Calculations on ZrW4Zn (space group P4/nmm) with r2SCAN yield a magnetic moment of 0.00 Bohr magnetons per atom.
With r2SCAN, we obtain for ZrPd16Au8Zn11Al12 (space group P-3m1) a magnetic moment of 0.00 Bohr magnetons per atom.
Calculations on Mg2PdO4 (space group P4_122) with r2SCAN yield a magnetic moment of 0.00 Bohr magnetons per atom.
Calculations on nickel monoboride (space group Cmcm) with revTPSS yield a magnetic moment of 0.00 Bohr magnetons per atom.
With r²SCAN+U, we obtain for Tl2V2O7 (space group P21/c) a magnetic moment of 0.00 Bohr magnetons per atom.
With r²SCAN+rVV10, we obtain for LaZnSbO (space group P4/nmm) a magnetic moment of 0.00 Bohr magnetons per atom.
Calculations on Ni2NbBO6 (space group Pnma) with r²SCAN+U yield a magnetic moment of 0.00 Bohr magnetons per atom.
With r2SCAN, we obtain for Sc2TaN3 (space group Pnma) a magnetic moment of 0.00 Bohr magnetons per atom.
With r²SCAN+U, we obtain for TiSnVO6 (space group P42nm) a magnetic moment of 0.00 Bohr magnetons per atom.
With r2SCAN, we obtain for ZnBeTe2 (space group Pna2_1) a magnetic moment of 0.00 Bohr magnetons per atom.
Calculations on ThB2O5 (space group P2_1/c) with HSE06 yield a magnetic moment of 0.00 Bohr magnetons per atom.
Calculations on LaGa6 (space group C2/m) with r2SCAN yield a magnetic moment of 0.00 Bohr magnetons per atom.
Calculations on RhCu3H (space group P3m1) with r2SCAN yield a magnetic moment of 0.00 Bohr magnetons per atom.
Calculations on Gd15MnO24 (space group C2) with r2SCAN (remark: the magnetic order is undecided) yield a magnetic moment of 0.42 Bohr magnetons per atom.
Calculations on Mn9Al (space group R-3m) with r2SCAN yield a magnetic moment of 0.37 Bohr magnetons per atom.
With r2SCAN, we obtain for Li2AuSc2O4Cl (space group R-3m) a magnetic moment of 0.00 Bohr magnetons per atom.
Calculations on ThSn2O6 (space group C2/m) with r2SCAN yield a magnetic moment of 0.00 Bohr magnetons per atom.
With r2SCAN, we obtain for MnFe3N (space group Pm-3m) a magnetic moment of 2.32 Bohr magnetons per atom.
Calculations on Ni4ZnAl2Ge (space group I4/mmm) with r2SCAN yield a magnetic moment of 0.00 Bohr magnetons per atom.
With r²SCAN+rVV10, we obtain for SnNbS2 (space group P6_3/mmc) a magnetic moment of 0.00 Bohr magnetons per atom.
Calculations on La3O (space group I4/mmm) with r2SCAN yield a magnetic moment of 0.00 Bohr magnetons per atom.
Calculations on Rb4NaVWO4F8 (space group Pmm2) with r²SCAN+rVV10 yield a magnetic moment of 0.00 Bohr magnetons per atom.
With HSE06, we obtain for magnesium metaborate (space group I-4) a magnetic moment of 0.00 Bohr magnetons per atom.
Calculations on GaNbSi22O48 (space group C2) with r²SCAN+rVV10 yield a magnetic moment of 0.00 Bohr magnetons per atom.
Calculations on RbF (space group Pm-3m) with r2SCAN yield a magnetic moment of 0.00 Bohr magnetons per atom.
Calculations on HfTe (space group P4/nmm) with r²SCAN+D4 yield a magnetic moment of 0.00 Bohr magnetons per atom.
With r2SCAN, we obtain for W2NiOsB2 (space group Pmn21) a magnetic moment of 0.00 Bohr magnetons per atom.
Calculations on SrLaMgTaO6 (space group P2_1) with r2SCAN yield a magnetic moment of 0.00 Bohr magnetons per atom.
Calculations on ZnAu2O4 (space group C2/m) with HSEsol yield a magnetic moment of 0.00 Bohr magnetons per atom.
Calculations on Y3TaO7 (space group C222_1) with HSE06 yield a magnetic moment of 0.00 Bohr magnetons per atom.
Calculations on AlSb (space group Pm-3n) with r²SCAN+rVV10 yield a magnetic moment of 0.00 Bohr magnetons per atom.
With r2SCAN, we obtain for CuCd15Ge15BiAs32 (space group P-4) a magnetic moment of 0.00 Bohr magnetons per atom.